crystal; space group; case; theory; result
WC-type NbN; -; [11-20]–[0001] shear strain: +3.6%; SOGGA; "average DOS within approximately ±0.2 eV of the Fermi level 0.128 states/eV per atom; strain energy 10.32 meV/atom; τ 8.664 GPa"
B6SbP5; P31m; -; r²SCAN; "harmonic mean of the directional hole effective masses 0.352 m0; frequency of the highest optical mode at Γ in the computed cell 828.0 1/cm; excess enthalpy over a mechanical mixture of P63mc BP and P63mc BSb 51.12 meV/atom"